{"compound": "ordered Sn0.5Ge0.5O2(010) slab", "space_group": "Cmmm", "system": "10.0-Å-thick slab", "method": "PW91", "EA [eV]": 6.4}